## In-Ga-Zn oxide (amorphous, 10:1:1 metal atomic ratio), O atom (bonded to 2 In and 1 Ga at 1.81 to 2.13 Å), melt-quench model no. 1, without defects
LAK on r²SCAN geometries results
remark: such values missed their lab check; a learned potential made the glass
nuclear quadrupole coupling constant C_Q of ¹⁷O: 4.45 MHz

## amorphous In-Ga oxide (In:Ga = 2:1), O atom (bonded to 2 In and 1 Ga; 2.76 Å from the defect) at an O vacancy (charge 0; the missing O was bonded to 2 In and 1 Ga; nearest metals In at 1.5 Å, In at 1.8 Å, Ga at 1.9 Å, Ga at 3.5 Å and In at 3.6 Å)
LAK on r²SCAN geometries results
remark: such values missed their lab check; a learned potential made the glass
nuclear quadrupole coupling constant C_Q of ¹⁷O: 3.80 MHz

## low-density amorphous InGaZnO₄ (5.53 g/cm³), O atom (bonded to 2 In and 1 Zn at 1.93 to 2.05 Å), melt-quench model no. 7, without defects
DFT-r2SCAN results
remark: such values missed their lab check; a learned potential made the glass
nuclear quadrupole coupling constant C_Q of ¹⁷O: 5.62 MHz
quadrupolar asymmetry: 0.41

## In-Ga-Zn oxide (amorphous, 5:1:3 metal atomic ratio), O atom (bonded to 2 In and 1 Zn; to 3 In and 1 Zn without the defect; 2.83 Å from the defect) at an O vacancy (charge 0; the missing O was bonded to 3 In and 1 Zn; nearest metals In at 1.7 Å, In at 1.9 Å, Zn at 2.2 Å, In at 2.7 Å and In at 3.5 Å)
DFT-r2SCAN results
remark: such values missed their lab check; a learned potential made the glass
nuclear quadrupole coupling constant C_Q of ¹⁷O: -2.72 MHz
quadrupolar asymmetry: 0.70

## amorphous In-Zn oxide (In:Zn = 2:1), O atom (bonded to 1 In and 3 Zn; 3.85 Å from the defect) at interstitial H (charge +1; as a hydroxyl; nearest metals Zn at 2.3 Å, In at 2.6 Å, In at 2.6 Å, Zn at 2.6 Å and In at 2.9 Å)
LAK on r²SCAN geometries results
remark: such values missed their lab check; a learned potential made the glass
nuclear quadrupole coupling constant C_Q of ¹⁷O: -2.60 MHz

## In-Ga-Zn oxide (amorphous, 4:1:1 metal atomic ratio), O atom (bonded to 1 In, 1 Ga and 1 Zn; 3.89 Å from the defect) at interstitial H (charge +1; as a hydroxyl; nearest metals Zn at 2.5 Å, In at 2.6 Å, Ga at 2.6 Å, In at 2.7 Å and In at 3.0 Å)
DFT-r2SCAN results
remark: such values missed their lab check; a learned potential made the glass
nuclear quadrupole coupling constant C_Q of ¹⁷O: 5.81 MHz
quadrupolar asymmetry: 0.51

## amorphous ternary oxide containing indium and gallium in a mole ratio of 3 to 1, O atom (bonded to 1 In and 2 Ga; 3.10 Å from the defect) at interstitial H (charge +1; as a hydroxyl; nearest metals In at 2.8 Å, Ga at 2.9 Å, In at 2.9 Å, In at 3.1 Å and In at 3.1 Å)
HSE06 on r²SCAN geometries results
remark: such values missed their lab check; a learned potential made the glass; includes a lasting rearrangement of the glass
nuclear quadrupole coupling constant C_Q of ¹⁷O: 5.63 MHz

## amorphous ternary oxide containing indium and gallium in a mole ratio of 1 to 1, O atom (bonded to 3 In and 1 Ga; 3.00 Å from the defect) at an O vacancy holding two H (charge +2; as one H on metal and a hydroxyl; the missing O was bonded to 1 In and 2 Ga; nearest metals In at 2.0 Å, Ga at 2.2 Å, Ga at 2.2 Å, Ga at 3.2 Å and In at 3.3 Å)
HSE06 on r²SCAN geometries results
remark: such values missed their lab check; a learned potential made the glass; the structure isn't a minimum in HSE06
nuclear quadrupole coupling constant C_Q of ¹⁷O: 3.19 MHz

## amorphous In-Ga-Zn oxide (In:Ga:Zn = 1:3:2), O atom (bonded to 1 In and 3 Zn at 2.01 to 2.12 Å), defect-free, quenched sample 4
DFT-r2SCAN results
remark: such values missed their lab check; a learned potential made the glass
nuclear quadrupole coupling constant C_Q of ¹⁷O: -3.15 MHz
quadrupolar asymmetry: 0.38

## In-Ga-Zn oxide (amorphous, 1:2:1 metal atomic ratio), O atom (bonded to 1 In and 2 Ga; 3.26 Å from the defect) at an O vacancy (charge 0; the missing O was bonded to 1 In, 2 Ga and 1 Zn; nearest metals Ga at 1.6 Å, In at 1.6 Å, Zn at 1.9 Å, Ga at 3.2 Å and Ga at 3.2 Å)
DFT-r2SCAN results
remark: such values missed their lab check; a learned potential made the glass; includes a lasting rearrangement of the glass
nuclear quadrupole coupling constant C_Q of ¹⁷O: 5.61 MHz
quadrupolar asymmetry: 0.31

## In-Ga-Zn oxide (amorphous, 1:3:6 metal atomic ratio), O atom (bonded to 1 Ga and 2 Zn at 1.83 to 2.13 Å), melt-quench model no. 2, without defects
DFT-r2SCAN results
remark: such values missed their lab check; a learned potential made the glass
nuclear quadrupole coupling constant C_Q of ¹⁷O: 5.47 MHz
quadrupolar asymmetry: 0.41

## amorphous ternary oxide containing gallium and zinc in a mole ratio of 2 to 1, O atom (bonded to 2 Ga and 2 Zn at 1.83 to 2.19 Å), melt-quench model no. 1, without defects
LAK on r²SCAN geometries results
remark: such values missed their lab check; a learned potential made the glass; the sign means little, as η is near 1
nuclear quadrupole coupling constant C_Q of ¹⁷O: -3.44 MHz

## amorphous In2O3, O atom (bonded to 3 In; 3.83 Å from the defect) (the lower in coupling of 2 such) at an O vacancy (charge +2; the missing O was bonded to 3 In; nearest metals In at 2.4 Å, In at 2.6 Å, In at 2.8 Å, In at 3.8 Å and In at 3.9 Å)
HSE06 on r²SCAN geometries results
remark: such values missed their lab check; a learned potential made the glass
nuclear quadrupole coupling constant C_Q of ¹⁷O: 3.46 MHz

## amorphous ternary oxide containing indium and zinc in a mole ratio of 1 to 3, O atom (bonded to 1 In and 3 Zn at 1.88 to 2.28 Å), melt-quench model no. 3, without defects
DFT-r2SCAN results
remark: such values missed their lab check; a learned potential made the glass
nuclear quadrupole coupling constant C_Q of ¹⁷O: 2.99 MHz
quadrupolar asymmetry: 0.23

## amorphous In-Ga-Zn oxide (In:Ga:Zn = 4:2:3), O atom (bonded to 2 In and 1 Zn at 1.90 to 2.10 Å), defect-free, quenched sample 6
r²SCAN with semicore states results
remark: such values missed their lab check; a learned potential made the glass
nuclear quadrupole coupling constant C_Q of ¹⁷O: 6.04 MHz

## In-Ga-Zn oxide (amorphous, 3:2:1 metal atomic ratio), O atom (bonded to 3 In and 1 Zn; 3.06 Å from the defect) at interstitial H (charge -1; as a hydroxyl; nearest metals Zn at 2.6 Å, Ga at 2.6 Å, In at 2.8 Å, Ga at 2.9 Å and Zn at 3.3 Å)
DFT-r2SCAN results
remark: such values missed their lab check; a learned potential made the glass; metals trap two of the electrons, and in HSE06 such forms are almost never as stable as charge +1; includes a lasting rearrangement of the glass
nuclear quadrupole coupling constant C_Q of ¹⁷O: 1.67 MHz
quadrupolar asymmetry: 0.82

## In-Ga-Zn oxide (amorphous, 2:1:3 metal atomic ratio), O atom (bonded to 3 In and 1 Zn; 3.16 Å from the defect) at an O vacancy (charge +2; the missing O was bonded to 1 In and 2 Zn; nearest metals Zn at 2.2 Å, Zn at 2.3 Å, In at 2.4 Å, Zn at 3.1 Å and In at 3.1 Å)
LAK on r²SCAN geometries results
remark: such values missed their lab check; a learned potential made the glass
nuclear quadrupole coupling constant C_Q of ¹⁷O: 4.48 MHz

## In-Ga-Zn oxide (amorphous, 1:4:1 metal atomic ratio), O atom (bonded to 1 In and 2 Ga; 2.47 Å from the defect) at an O vacancy holding two H (charge 0; as two H on metals; the missing O was bonded to 3 Ga; nearest metals Ga at 1.8 Å, Ga at 2.0 Å, Ga at 2.4 Å, Ga at 2.8 Å and Zn at 3.2 Å)
HSE06 on r²SCAN geometries results
remark: such values missed their lab check; a learned potential made the glass
nuclear quadrupole coupling constant C_Q of ¹⁷O: 6.42 MHz

## amorphous ternary oxide containing indium and zinc in a mole ratio of 1 to 1, O atom (bonded to 3 In and 1 Zn; 3.67 Å from the defect) at an O vacancy (charge +2; the missing O was bonded to 4 In; nearest metals In at 2.1 Å, In at 2.3 Å, In at 2.6 Å, In at 2.7 Å and Zn at 3.0 Å)
LAK on r²SCAN geometries results
remark: such values missed their lab check; a learned potential made the glass; includes a lasting rearrangement of the glass
nuclear quadrupole coupling constant C_Q of ¹⁷O: 2.41 MHz

## amorphous In-Ga-Zn oxide (In:Ga:Zn = 5:1:6), O atom (bonded to 1 Ga and 3 Zn; 2.75 Å from the defect) at an O vacancy holding one H (charge +1; as H on metal; the missing O was bonded to 1 In, 1 Ga and 1 Zn; nearest metals Ga at 1.8 Å, In at 2.0 Å, Zn at 2.8 Å, In at 3.4 Å and Zn at 3.7 Å)
DFT-r2SCAN results
remark: such values missed their lab check; a learned potential made the glass
nuclear quadrupole coupling constant C_Q of ¹⁷O: 4.15 MHz
quadrupolar asymmetry: 0.50

## In-Ga-Zn oxide (amorphous, 3:1:1 metal atomic ratio), O atom (bonded to 2 In and 2 Zn; 3.10 Å from the defect) at interstitial H (charge -1; as H on metal; nearest metals Zn at 1.6 Å, Zn at 1.7 Å, In at 2.6 Å, In at 2.7 Å and In at 3.5 Å)
HSE06 on r²SCAN geometries results
remark: such values missed their lab check; a learned potential made the glass; usually not the lowest form at this charge; includes a lasting rearrangement of the glass
nuclear quadrupole coupling constant C_Q of ¹⁷O: -1.89 MHz

## In-Ga-Zn oxide (amorphous, 3:1:2 metal atomic ratio), O atom (bonded to 3 In and 1 Ga at 2.02 to 2.22 Å), melt-quench model no. 3, without defects
HSE06 on r²SCAN geometries results
remark: such values missed their lab check; a learned potential made the glass
nuclear quadrupole coupling constant C_Q of ¹⁷O: -1.67 MHz

## amorphous ternary oxide containing indium and zinc in a mole ratio of 1 to 2, O atom (bonded to 1 In and 2 Zn; to 2 In and 2 Zn without the defect; 2.76 Å from the defect) at an O vacancy (charge +2; the missing O was bonded to 3 In and 2 Zn; nearest metals Zn at 2.2 Å, In at 2.4 Å, In at 2.4 Å, Zn at 2.4 Å and In at 2.6 Å)
HSE06 on r²SCAN geometries results
remark: such values missed their lab check; a learned potential made the glass
nuclear quadrupole coupling constant C_Q of ¹⁷O: -2.82 MHz

## In-Ga-Zn oxide (amorphous, 2:2:1 metal atomic ratio), O atom (bonded to 2 In and 1 Ga at 1.93 to 2.14 Å), melt-quench model no. 4, without defects
DFT-r2SCAN results
remark: such values missed their lab check; a learned potential made the glass
nuclear quadrupole coupling constant C_Q of ¹⁷O: 5.01 MHz
quadrupolar asymmetry: 0.43